First-principles data

Measurements on HfGeO4 (I41/a) find a bulk modulus of 242 GPa.
Task: estimate the PBEsol result for tetragonal hafnium germanate (HfGeO4) (I4_1/amd).
Answer: bulk modulus K 213 GPa

Task: estimate the r2SCAN result for orthorhombic Sc2BiSbO8 (Cmmm).
Answer: bulk modulus K 179 GPa

Q: What does PBEsol give for SrLaSi2 (Pmc21)?
A: The bulk modulus K is 60 GPa.

Task: estimate the PBEsol result for tetragonal Mg-La-Y compound MgLa2Y (I-4m2).
Answer: bulk modulus K 35 GPa

Q: What does PBEsol give for tetragonal Cs4H3F (I4/mmm)?
A: The bulk modulus K is 13 GPa.

Task: estimate the SevenNet-0 (machine-learned potential) result for monoclinic Au-Ag-In compound AuAgIn2 (Pm).
Answer: bulk modulus K 53 GPa

Q: What does PBEsol give for triclinic ZnIn2S2Te2 (P1)?
A: The bulk modulus K is 33 GPa.

Q: What does LDA give for tetragonal Zn-Sn-Bi compound ZnSnBi2 (I-42d)?
A: The bulk modulus K is 44 GPa.